Within DFT-PBEsol, NaLiMoO4 (space group Imma, #74) is found to have a static εr of 21.9.